DFT results

Task: estimate the scalar-relativistic PBE0 result for an isolated pair of neutral Cd and Au atoms (lowest electronic state found, spin-unrestricted) (remark: unlike r2SCAN's).
Answer: number of spin-up minus spin-down electrons with the atoms 0.5 Å apart 3

Q: What does scalar-relativistic r²SCAN give for an isolated pair of neutral Sr and Ir atoms (lowest electronic state found, spin-unrestricted)?
A: The number of spin-up minus spin-down electrons with the atoms 0.35 Å apart is 3, the number of spin-up minus spin-down electrons with the atoms 0.4 Å apart is 3, the number of spin-up minus spin-down electrons with the atoms 0.45 Å apart is 1, the number of spin-up minus spin-down electrons with the atoms 0.5 Å apart is 1, the number of spin-up minus spin-down electrons with the atoms 0.6 Å apart is 1 and the number of spin-up minus spin-down electrons with the atoms 0.7 Å apart is 1.

Task: estimate the scalar-relativistic MP2 result for an isolated neutral Ru–Ru atom pair (lowest electronic state found, spin-unrestricted) (remark: less sure, as one determinant describes the pair poorly; unlike r2SCAN's).
Answer: number of spin-up minus spin-down electrons with the atoms 1.3 Å apart 2 and number of spin-up minus spin-down electrons with the atoms 1.4 Å apart 2

Task: estimate the scalar-relativistic r²SCAN result for an isolated pair of neutral K and Ni atoms (lowest electronic state found, spin-unrestricted).
Answer: number of spin-up minus spin-down electrons with the atoms 0.2 Å apart 3, number of spin-up minus spin-down electrons with the atoms 0.25 Å apart 1, number of spin-up minus spin-down electrons with the atoms 0.3 Å apart 1, number of spin-up minus spin-down electrons with the atoms 0.35 Å apart 1, number of spin-up minus spin-down electrons with the atoms 0.4 Å apart 1 and number of spin-up minus spin-down electrons with the atoms 0.45 Å apart 3

Task: estimate the scalar-relativistic r²SCAN result for a pair of neutral Mn and Ga atoms in vacuum (lowest electronic state found, spin-unrestricted) (remark: spin-contaminated, so the true ground state's may differ).
Answer: number of spin-up minus spin-down electrons with the atoms 1.4 Å apart 4, number of spin-up minus spin-down electrons with the atoms 1.5 Å apart 4, number of spin-up minus spin-down electrons with the atoms 1.6 Å apart 4, number of spin-up minus spin-down electrons with the atoms 1.8 Å apart 4, number of spin-up minus spin-down electrons with the atoms 2 Å apart 4 and number of spin-up minus spin-down electrons with the atoms 2.2 Å apart 4

Task: estimate the scalar-relativistic ωB97M-V result for a pair of neutral Ti and Nb atoms in vacuum (lowest electronic state found, spin-unrestricted) (remark: unlike r2SCAN's).
Answer: number of spin-up minus spin-down electrons with the atoms 1.6 Å apart 3

Task: estimate the scalar-relativistic r²SCAN result for a pair of neutral Co and Ba atoms in vacuum (lowest electronic state found, spin-unrestricted).
Answer: number of spin-up minus spin-down electrons with the atoms 0.3 Å apart 3, number of spin-up minus spin-down electrons with the atoms 0.35 Å apart 1, number of spin-up minus spin-down electrons with the atoms 0.4 Å apart 1, number of spin-up minus spin-down electrons with the atoms 0.5 Å apart 3, number of spin-up minus spin-down electrons with the atoms 0.6 Å apart 1 and number of spin-up minus spin-down electrons with the atoms 0.7 Å apart 1

Q: What does scalar-relativistic MP2 give for a pair of neutral Mn and Tc atoms in vacuum (lowest electronic state found, spin-unrestricted) (remark: less sure, as one determinant describes the pair poorly; unlike r2SCAN's)?
A: The number of spin-up minus spin-down electrons with the atoms 2 Å apart is 0.00.

Task: estimate the scalar-relativistic r²SCAN result for a pair of neutral B and Zn atoms in vacuum (lowest electronic state found, spin-unrestricted).
Answer: number of spin-up minus spin-down electrons with the atoms 1.4 Å apart 3, number of spin-up minus spin-down electrons with the atoms 1.5 Å apart 3, number of spin-up minus spin-down electrons with the atoms 1.6 Å apart 3, number of spin-up minus spin-down electrons with the atoms 1.8 Å apart 1 and number of spin-up minus spin-down electrons with the atoms 2 Å apart 1

Q: What does scalar-relativistic MP2 give for a pair of neutral Cs and Hf atoms in vacuum (lowest electronic state found, spin-unrestricted) (remark: unlike r2SCAN's)?
A: The number of spin-up minus spin-down electrons with the atoms 1.3 Å apart is 1 and the number of spin-up minus spin-down electrons with the atoms 1.4 Å apart is 3.

Q: What does scalar-relativistic PBE0 give for a pair of neutral Ge and Ta atoms in vacuum (lowest electronic state found, spin-unrestricted) (remark: unlike r2SCAN's)?
A: The number of spin-up minus spin-down electrons with the atoms 2 Å apart is 1.

Task: estimate the scalar-relativistic CCSD(T) result for an isolated pair of neutral Fe and Sn atoms (lowest electronic state found, spin-unrestricted) (remark: less sure, as one determinant describes the pair poorly; unlike r2SCAN's).
Answer: number of spin-up minus spin-down electrons with the atoms 1.2 Å apart 2

Task: estimate the scalar-relativistic r²SCAN result for an isolated neutral Cs–Cs atom pair (lowest electronic state found, spin-unrestricted).
Answer: number of spin-up minus spin-down electrons with the atoms 1.4 Å apart 2, number of spin-up minus spin-down electrons with the atoms 1.5 Å apart 4, number of spin-up minus spin-down electrons with the atoms 1.6 Å apart 4, number of spin-up minus spin-down electrons with the atoms 1.8 Å apart 0.00, number of spin-up minus spin-down electrons with the atoms 2 Å apart 0.00 and number of spin-up minus spin-down electrons with the atoms 2.2 Å apart 0.00

Task: estimate the scalar-relativistic r²SCAN result for a pair of neutral Be and Fe atoms in vacuum (lowest electronic state found, spin-unrestricted).
Answer: number of spin-up minus spin-down electrons with the atoms 0.8 Å apart 2, number of spin-up minus spin-down electrons with the atoms 0.9 Å apart 2, number of spin-up minus spin-down electrons with the atoms 1 Å apart 2, number of spin-up minus spin-down electrons with the atoms 1.1 Å apart 2, number of spin-up minus spin-down electrons with the atoms 1.2 Å apart 2 and number of spin-up minus spin-down electrons with the atoms 1.8 Å apart 4

Q: What does scalar-relativistic r²SCAN give for a pair of neutral S and Cd atoms in vacuum (lowest electronic state found, spin-unrestricted)?
A: The number of spin-up minus spin-down electrons with the atoms 0.25 Å apart is 0.00, the number of spin-up minus spin-down electrons with the atoms 0.3 Å apart is 2, the number of spin-up minus spin-down electrons with the atoms 0.35 Å apart is 2, the number of spin-up minus spin-down electrons with the atoms 0.4 Å apart is 2, the number of spin-up minus spin-down electrons with the atoms 0.45 Å apart is 0.00 and the number of spin-up minus spin-down electrons with the atoms 0.5 Å apart is 0.00.

Q: What does scalar-relativistic r²SCAN give for a pair of neutral O and Tl atoms in vacuum (lowest electronic state found, spin-unrestricted)?
A: The number of spin-up minus spin-down electrons with the atoms 1.8 Å apart is 1.